compound & case & functional & rise of the Mo (at 13.73 fs) [Å] & rise of the Mo (at 26.35 fs) [Å] & rise of the Mo (at 43.23 fs) [Å] & rise of the Mo (at 61.49 fs) [Å] & rise of the Mo (at 77.41 fs) [Å] & rise of the Mo (at 97.03 fs) [Å] \\
\hline
initially bare Mo(100), then modified (added F: 10.1 per nm²) & recoil ejection of Mo from the surface, kick along the outward normal to the Mo atom, which has 9 Mo-Mo and 2 Mo-F bonds to the surface and lies 1.43 Å below the highest atom, 0.79 nm² cell at 0 K, one trajectory after a recoil of 9.609 eV & r2SCAN molecular dynamics & 0.58 & 1.02 & 1.54 & 2.08 & 2.52 & 3.02 \\